Computed values

r²SCAN molecular dynamics run on amorphous HfO₂ surface with 6.7 nm⁻² OH, modified by OH→Cl replacement at 0.8 nm⁻², recoil ejection of HfCl from the surface, single trajectory, 14.72 eV kick to the whole HfCl group along the outward normal (6 Hf-O surface bonds, Hf 2.19 Å below the topmost atom), 1.19 nm² cell at 0 K, fragment taken as the kicked atoms with the ligands they carried, less any lost on the way (remark: may be off, as the trajectory didn't conserve energy well; a learned potential made the glass) finished: force pulling the departing fragment back (at 14.8 fs) = 5.88 eV/Å, force pulling the departing fragment back (at 29.8 fs) = 5.46 eV/Å, force pulling the departing fragment back (at 47.8 fs) = 3.64 eV/Å, force pulling the departing fragment back (at 68.8 fs) = -0.04 eV/Å, force pulling the departing fragment back (at 88.3 fs) = 6.88 eV/Å, force pulling the departing fragment back (at 116.8 fs) = 0.30 eV/Å